DFT (PBEsol) gives CsCaMnCl6 (1 0 0) (space group C2) (slab thickness = 10.4 Å) a surface energy σ of 0.15 J m-2.
SCAN+rVV10 gives YPd2Si (10-10) (space group P63/mmc) (slab thickness = 7.3 Å) (remark: doubtful: it includes the strain energy of another functional's geometry) a surface energy σ of 2.01 J m-2.
DFT (PBEsol) predicts that hexagonal Na3P (10-10) (space group P63/mmc) (slab thickness = 8.5 Å) has a surface energy σ of 0.75 J m-2.
DFT (PBEsol) predicts that Ge4C (1 1 0) (space group C2/m) (slab thickness = 7.2 Å) has a surface energy σ of 0.94 J m-2.
MS1 predicts that half-Heusler CePtBi (1 1 0) (slab thickness = 9.6 Å) has a surface energy σ of 1.05 J m-2.
optPBE-vdW gives La3Pd2NiSn3 (10-10) (space group P-62m) (slab thickness = 19.7 Å) (remark: doubtful: it includes the strain energy of another functional's geometry) a surface energy σ of 1.12 J m-2.
DFT (r2SCAN) predicts that BaSn5Te6 (0 1 0) (space group C2/m) (slab thickness = 20.4 Å) has a surface energy σ of 0.32 J m-2.
HSE12s gives Nb2WSi2 (1 0 0) (space group P4/mbm) (slab thickness = 13.1 Å) (remark: doubtful: it includes the strain energy of another functional's geometry) a surface energy σ of 2.68 J m-2.
DFT (r2SCAN) predicts that Ti3Pd2 (1 0 1) (space group P4/mmm) (slab thickness = 11.2 Å) (remark: doubtful: it includes the strain energy of another functional's geometry) has a surface energy σ of 1.97 J m-2.
PET-OMat-S (machine-learned potential) gives VMnFeAl (1 1 0) (space group F-43m) (slab thickness = 4.0 Å) a surface energy σ of 2.29 J m-2.
DFT (r2SCAN) gives InRhO3 perovskite (1 0 0) (slab thickness = 8.1 Å) a surface energy σ of 1.74 J m-2.
MACE-MPA-0 (machine-learned potential) predicts that CuTa2O6 (0 0 1) (space group P-1) (slab thickness = 5.9 Å) (remark: not the ground state) has a surface energy σ of 1.15 J m-2.
DFT (r2SCAN) predicts that the (010) surface of WAs2 (space group Cmc21) (17.6 Å film) has a surface energy σ of 1.08 J m-2.
DFT (PBEsol) gives RhNbO4 (0 0 1) (space group P2/c) (slab thickness = 10.2 Å) a surface energy σ of 1.53 J m-2.
PET-OMAD-S (machine-learned potential) gives SrLa7 (1 0 0) (space group Immm) (slab thickness = 7.4 Å) a surface energy σ of 0.61 J m-2.
rev-vdW-DF2 gives CuIrS2 (11-20) (space group R-3m) (slab thickness = 14.3 Å) (remark: doubtful: it includes the strain energy of another functional's geometry) a surface energy σ of 1.20 J m-2.